First-principles data

Within r²SCAN+rVV10, a surface N atom (bonded to 2 Si, and to Ga of the adsorbate; 1.4 Å below the adsorbate-free surface's top heavy atom) beside the adsorbed product of the step N-H* + GaEt3 → N-GaEt2* + C2H6 on (0001) surface of β-Si$_{3}$N$_{4}$ with NH$_{2}$ and NH coverages of 6.0 and 6.0 nm⁻² (coverage 0.67 × 10¹⁴ cm⁻²) (remark: the product may have lower forms) is found to have a smallest bond length d(N–Si) of 1.71 Å, a N-Si bond length (max) of 1.72 Å and a distance from surface N to the bonded Ga atom of the adsorbate of 1.98 Å.